Compound  Symmetry  Theory  Result  experimental value
orthorhombic EuHgS$_4$Sn  Ama2  r2SCAN+rVV10  E$_f$ -0.99 eV/atom  -
monoclinic InN$_3$SnZn  Cm  r²SCAN  theoretical density 6.65 g/cm^3; signed distance to the hull of all other phases (positive above) 28 meV/atom; energy of cohesion 3.65 eV/atom  -
hexagonal Bi$_3$CaHg$_3$Na$_2$  P6$_3$/mcm  r²SCAN  E$_f$ -0.31 eV/atom  -
RbNaPtSe2  Cmc21  r2SCAN+rVV10  bulk modulus B 34 GPa  -
monoclinic Cl$_4$F$_2$Rb$_2$Ru  C2/m  r2SCAN+rVV10  E$_f$ -1.92 eV/atom  -
ErPtSn  P-62m  GGA-PBE  theoretical density 12.33 g/cm^3; signed distance to the hull of all other phases (positive above) -123 meV/atom; density of states at the Fermi level 0.33 per eV per atom  -
triclinic BC$_2$ClSr  P1  r²SCAN  calculated VBM–CBM gap 0.43 eV  -
monoclinic Cl$_9$P  C2  r2SCAN+D4  volume 31.0 Å^3/atom  -
tetragonal BaF$_4$Pd  P4$_2$/mmc  r²SCAN  volume 20.2 Å^3/atom  -
LaBiO2Te  I4mm  r2SCAN+D4  calculated VBM–CBM gap 1.21 eV  -
rhombohedral CrF$_3$  R$\bar{3}$c  GGA-PBE  volume 12.6 Å^3/atom  -
cubic F$_3$LiRa  Pm$\bar{3}$m  r2SCAN0  calculated direct gap E$_g$^dir 10.37 eV; theoretical density 7.23 g/cm^3; signed distance to the hull of all other phases (positive above) -22 meV/atom  -
rhombohedral BiI$_2$NaPo  R3m  optB86b-vdW  calculated VBM–CBM gap 0.58 eV  -
BaSmCuS3  Cmcm  GGA-PBE  E$_f$ -1.72 eV/atom  -
monoclinic O$_7$Rb$_2$U$_2$  P2$_1$/m  r2SCAN+rVV10  E$_f$ -3.07 eV/atom  O7Rb2U2 (phase not stated): formation enthalpy = -3232 kJ/mol, or -3.0452 eV/atom (298.15 K, solution calorimetry)
rhombohedral In$_2$MgSe$_3$Te  R3m  r²SCAN  magnetization M 0.00 Bohr magnetons per atom  -